| formula | symmetry | functional | result |
|---|---|---|---|
| Ni2Mn3Ti(PO4)6 | P1 | r2SCAN+U | total magnetic moment per atom 0.2 μB per atom |
| C4 Ni13 Sc4 | Cmmm, orthorhombic | r²SCAN | smallest carbon–carbon separation d_min 1.35 Å; dNN(Ni–C) 1.83 Å; smallest nickel–nickel separation d_min 2.35 Å; dNN(Sc–Ni) 2.55 Å |